Simulation summary

Calculations on interstitial cobalt in zircon-type HfSiO4 (with the pure elements as reservoirs) with r²SCAN with HSE06 band edges (remark: a lower state may be missing; not checked against measurements) yield a defect formation energy E^f for a mid-gap Fermi level of 3.23 eV and a defect charge state q (EF at midgap) of 1 e.